Computed values

When Pt substituting for Co in C15 TiCo2 (Fd-3m) (1 in 16) is calculated with r2SCAN, the a-axis lattice constant is 6.632 Å, the mean dopant–neighbour distance over the 6 closest atoms is 2.437 Å and the change in average atomic volume is 2.445 %.
When a neutral Zn vacancy in CaPt2ZnSi (P4/nmm) (30-atom cell, from the pure elements) is calculated with GAM (remark: doubtful: it includes the strain energy of another functional's geometry), the ΔE$_f$ is 0.7 eV.